{"formula": "AgIn₃", "sg": "P4/mmm, No. 123", "xc": "r2SCAN meta-GGA", "unscreened plasma energy of free electrons [eV]": 8.65, "least unscreened plasma energy over polarisations [eV]": 7.23, "lowest plasmon [eV]": 10.61, "plasmonic quality −ε1/ε2 at 633 nm": 2.2, "sunlight absorbed by an opaque piece [%]": 12, "daylight through a 10 nm film [%]": 15}
{"formula": "Mo₂Rh₄Pt₃", "sg": "C2/m, No. 12", "xc": "r2SCAN meta-GGA", "unscreened plasma energy of free electrons [eV]": 4.31, "least unscreened plasma energy over polarisations [eV]": 3.41, "plasmonic quality −ε1/ε2 at 633 nm": 0.39, "sunlight absorbed by an opaque piece [%]": 26, "daylight through a 10 nm film [%]": 9, "width of hyperbolic range [eV]": 0.00}
{"formula": "La₂NiIr", "sg": "Amm2, No. 38", "xc": "r2SCAN meta-GGA", "unscreened plasma energy of free electrons [eV]": 4.47, "least unscreened plasma energy over polarisations [eV]": 3.74, "lowest plasmon [eV]": 10.47, "sunlight absorbed by an opaque piece [%]": 42, "daylight through a 10 nm film [%]": 19, "width of hyperbolic range [eV]": 0.00}
{"formula": "La₃Ni₆Zn₂", "sg": "Im-3m, No. 229", "xc": "r2SCAN meta-GGA", "unscreened plasma energy of free electrons [eV]": 2.07, "lowest plasmon [eV]": 12.81, "plasmonic quality −ε1/ε2 at 633 nm": 0.18, "sunlight absorbed by an opaque piece [%]": 39, "daylight through a 10 nm film [%]": 20, "mean interband ε2 from 800 to 2500 nm": 48}
{"formula": "YRuGe", "sg": "Pnma", "xc": "r2SCAN meta-GGA", "unscreened plasma energy of free electrons [eV]": 2.93, "least unscreened plasma energy over polarisations [eV]": 2.05, "lowest plasmon [eV]": 16.80, "sunlight absorbed by an opaque piece [%]": 49, "daylight through a 10 nm film [%]": 28, "width of hyperbolic range [eV]": 0.00}
{"formula": "Ca₆Ga₅Al", "sg": "Cmmm, No. 65", "xc": "r2SCAN meta-GGA", "unscreened plasma energy of free electrons [eV]": 6.07, "least unscreened plasma energy over polarisations [eV]": 6.01, "lowest plasmon [eV]": 11.37, "plasmonic quality −ε1/ε2 at 633 nm": 0.85, "sunlight absorbed by an opaque piece [%]": 32, "daylight through a 10 nm film [%]": 39}
{"formula": "Sc5NiRu4", "sg": "P4/mmm", "xc": "r2SCAN meta-GGA", "unscreened plasma energy of free electrons [eV]": 5.59, "lowest plasmon [eV]": 11.46, "sunlight absorbed by an opaque piece [%]": 41, "daylight through a 10 nm film [%]": 36, "width of hyperbolic range [eV]": 0.00, "mean interband ε2 from 800 to 2500 nm": 21}
{"formula": "Y7In3C2", "sg": "Cmmm", "xc": "r2SCAN meta-GGA", "unscreened plasma energy of free electrons [eV]": 1.59, "least unscreened plasma energy over polarisations [eV]": 1.49, "lowest plasmon [eV]": 13.15, "sunlight absorbed by an opaque piece [%]": 52, "daylight through a 10 nm film [%]": 23, "width of hyperbolic range [eV]": 0.00}
{"formula": "HfCu₂Ga₂", "sg": "P4/nmm, No. 129", "xc": "r2SCAN meta-GGA", "unscreened plasma energy of free electrons [eV]": 5.09, "least unscreened plasma energy over polarisations [eV]": 4.82, "lowest plasmon [eV]": 14.55, "sunlight absorbed by an opaque piece [%]": 42, "daylight through a 10 nm film [%]": 29, "width of hyperbolic range [eV]": 0.00}
{"formula": "La₂Ir₄InAs₃", "sg": "P-4m2, No. 115", "xc": "r2SCAN meta-GGA", "unscreened plasma energy of free electrons [eV]": 3.41, "least unscreened plasma energy over polarisations [eV]": 3.12, "lowest plasmon [eV]": 15.65, "sunlight absorbed by an opaque piece [%]": 50, "daylight through a 10 nm film [%]": 27, "width of hyperbolic range [eV]": 0.00}
{"formula": "Ba₂Ag₃ZnGa₄", "sg": "P-4m2, No. 115", "xc": "r2SCAN meta-GGA", "unscreened plasma energy of free electrons [eV]": 4.38, "least unscreened plasma energy over polarisations [eV]": 3.06, "lowest plasmon [eV]": 10.80, "plasmonic quality −ε1/ε2 at 633 nm": 0.63, "sunlight absorbed by an opaque piece [%]": 34, "daylight through a 10 nm film [%]": 31}
{"formula": "Sr₂Pt₃AuAl₄", "sg": "P-4m2, No. 115", "xc": "r2SCAN meta-GGA", "unscreened plasma energy of free electrons [eV]": 4.70, "least unscreened plasma energy over polarisations [eV]": 3.52, "lowest plasmon [eV]": 11.86, "plasmonic quality −ε1/ε2 at 633 nm": 1.0, "sunlight absorbed by an opaque piece [%]": 29, "daylight through a 10 nm film [%]": 34}
{"formula": "HfPdAs₂", "sg": "P4/nmm, No. 129", "xc": "r2SCAN meta-GGA", "unscreened plasma energy of free electrons [eV]": 5.13, "least unscreened plasma energy over polarisations [eV]": 3.51, "lowest plasmon [eV]": 18.48, "plasmonic quality −ε1/ε2 at 633 nm": 0.35, "sunlight absorbed by an opaque piece [%]": 37, "daylight through a 10 nm film [%]": 24}
{"formula": "RhPd₃Pt₄", "sg": "Immm, No. 71", "xc": "r2SCAN meta-GGA", "unscreened plasma energy of free electrons [eV]": 7.34, "least unscreened plasma energy over polarisations [eV]": 5.99, "lowest plasmon [eV]": 23.12, "plasmonic quality −ε1/ε2 at 633 nm": 1.5, "sunlight absorbed by an opaque piece [%]": 17, "daylight through a 10 nm film [%]": 20}
{"formula": "ScMg2Pd5", "sg": "I4/mmm", "xc": "r2SCAN meta-GGA", "unscreened plasma energy of free electrons [eV]": 4.36, "least unscreened plasma energy over polarisations [eV]": 4.12, "lowest plasmon [eV]": 8.87, "sunlight absorbed by an opaque piece [%]": 41, "daylight through a 10 nm film [%]": 18, "width of hyperbolic range [eV]": 0.00}
{"formula": "Zr₆Zn₅Ga", "sg": "Immm, No. 71", "xc": "r2SCAN meta-GGA", "unscreened plasma energy of free electrons [eV]": 2.99, "lowest plasmon [eV]": 15.24, "sunlight absorbed by an opaque piece [%]": 45, "daylight through a 10 nm film [%]": 17, "width of hyperbolic range [eV]": 0.00, "mean interband ε2 from 800 to 2500 nm": 26}
{"formula": "SrAlSi", "sg": "P-6m2, No. 187", "xc": "r2SCAN meta-GGA", "unscreened plasma energy of free electrons [eV]": 3.98, "least unscreened plasma energy over polarisations [eV]": 3.23, "lowest plasmon [eV]": 12.64, "interband onset [eV]": 0.80, "sunlight absorbed by an opaque piece [%]": 58, "daylight through a 10 nm film [%]": 42}
{"formula": "ScPd₇P₂", "sg": "I4/mmm, No. 139", "xc": "r2SCAN meta-GGA", "unscreened plasma energy of free electrons [eV]": 4.18, "least unscreened plasma energy over polarisations [eV]": 3.64, "sunlight absorbed by an opaque piece [%]": 45, "daylight through a 10 nm film [%]": 20, "width of hyperbolic range [eV]": 0.00, "mean interband ε2 from 800 to 2500 nm": 20}
{"formula": "CaY₂Mg₆", "sg": "P6/mmm, No. 191", "xc": "r2SCAN meta-GGA", "unscreened plasma energy of free electrons [eV]": 4.07, "least unscreened plasma energy over polarisations [eV]": 3.60, "lowest plasmon [eV]": 11.15, "plasmonic quality −ε1/ε2 at 633 nm": 0.61, "sunlight absorbed by an opaque piece [%]": 32, "daylight through a 10 nm film [%]": 36}
{"formula": "Ti4RuCu", "sg": "P4/mmm", "xc": "r2SCAN meta-GGA", "unscreened plasma energy of free electrons [eV]": 3.83, "least unscreened plasma energy over polarisations [eV]": 2.51, "lowest plasmon [eV]": 11.28, "sunlight absorbed by an opaque piece [%]": 41, "daylight through a 10 nm film [%]": 16, "width of hyperbolic range [eV]": 0.00}
{"formula": "ScZrPt₂Sn₂", "sg": "R3m, No. 160", "xc": "r2SCAN meta-GGA", "unscreened plasma energy of free electrons [eV]": 2.66, "least unscreened plasma energy over polarisations [eV]": 2.34, "lowest plasmon [eV]": 13.76, "sunlight absorbed by an opaque piece [%]": 59, "daylight through a 10 nm film [%]": 27, "width of hyperbolic range [eV]": 0.00}
{"formula": "PaNi₂H₆", "sg": "P6/mmm, No. 191", "xc": "r2SCAN meta-GGA", "unscreened plasma energy of free electrons [eV]": 2.94, "least unscreened plasma energy over polarisations [eV]": 2.57, "lowest plasmon [eV]": 14.87, "sunlight absorbed by an opaque piece [%]": 58, "daylight through a 10 nm film [%]": 34, "width of hyperbolic range [eV]": 0.00}
{"formula": "La₂Cu₄Ga₃Si", "sg": "P-4m2, No. 115", "xc": "r2SCAN meta-GGA", "unscreened plasma energy of free electrons [eV]": 4.44, "least unscreened plasma energy over polarisations [eV]": 3.30, "lowest plasmon [eV]": 13.53, "plasmonic quality −ε1/ε2 at 633 nm": 0.32, "sunlight absorbed by an opaque piece [%]": 39, "daylight through a 10 nm film [%]": 29}
{"formula": "AgZn₄Ga₅", "sg": "C2/m, No. 12", "xc": "r2SCAN meta-GGA", "unscreened plasma energy of free electrons [eV]": 7.56, "least unscreened plasma energy over polarisations [eV]": 6.29, "lowest plasmon [eV]": 13.04, "plasmonic quality −ε1/ε2 at 633 nm": 1.1, "sunlight absorbed by an opaque piece [%]": 17, "daylight through a 10 nm film [%]": 11}